First-principles data

Hf2FePtSb2(110) surface in #122, 10.9 Å film
functional: mTASK
IP: 3.40 eV

YAgS2 in #10
functional: r2SCAN
calculated electronic band gap: 2.35 eV

Ca2IrZn6(0001) surface in #164, 6.0 Å film
functional: PBEsol
γ_surf: 1.05 J m-2

Mg4SiGeO8 in #26
functional: OFR2
remark: doubtful: it includes the strain energy of another functional's geometry
energy of mixing ΔE_mix (reference states: Mg2SiO4 and Mg2GeO4, both in space group Pnma): 3.066 meV per atom

GeBi2Se4 in #160, 2D slab, 1 layer
functional: r2SCAN+rVV10
formation energy: -0.29 eV atom⁻¹

L12 VPt3
functional: PBEsol
near-Fermi-level density of states (DOS, window half-width ≈ 0.4 eV): 1.024 states/eV per atom
spin polarisation in the vicinity of the Fermi level: 65.57 %
largest local magnetic moment (spin contribution): 1.430 Bohr magnetons
measured: VPt3 (phase not stated): ordered moment = 1 μB (for V, 1.7 K, atomically ordered)

TlO3Cl in #160
functional: HSE06
calculated width of the largest electronic gap close to EF: 5.682 eV
calculated energy of the lowest unoccupied state relative to the highest occupied state: 5.682 eV

YScIn2N4 in #10, Pb_Sc, 1 in 4
functional: r2SCAN
remark: doubtful
net μ_spin per cell: 0.333 Bohr magnetons
largest local magnetic moment (spin contribution): 0.058 Bohr magnetons

NbPtGe in P-6m2
functional: SevenNet-l3i5 (machine-learned potential)
remark: without LO-TO splitting
highest phonon wavenumber at q = 0 (without LO–TO splitting): 232 cm⁻¹

CdAl4Sb4S in R3m
functional: mBEEF
hole effective mass (harmonic mean over directions): 0.248 m_e

LaPdGa4(110) surface in #63, 12.5 Å film
functional: PBEsol
nearest-neighbor distance averaged over all atoms: 2.621 angstrom
separation of the film's two opposite outermost atomic planes: 11.30 angstrom
closest atom–atom distance: 2.418 angstrom

Hf2AsP in R3m
functional: PBEsol
formation energy: -1.23 eV atom⁻¹

MgHg4STe4 in #119
functional: N12-SX
calculated min. direct gap: 0.473 eV

AuCu8, thin film exposing the (101) face, about 10 Å thick ({311} on the underlying cubic axes), with Ag for the outermost Cu
functional: r2SCAN
E_vac − EF: 4.09 eV

Hf3AuCu2Zn3 in #157, Zr_Hf, 1 in 9
functional: r2SCAN
lattice parameter along the a axis: 6.954 angstrom
lattice parameter c: 3.529 angstrom
mean dopant-site bond length (CN = 11): 2.896 angstrom
relative change in mean atomic volume: 0.299 %

YTaGe(100) surface in #129, 6.0 Å film
functional: r2SCAN+SOC
calculated electronic band gap: 0.00 eV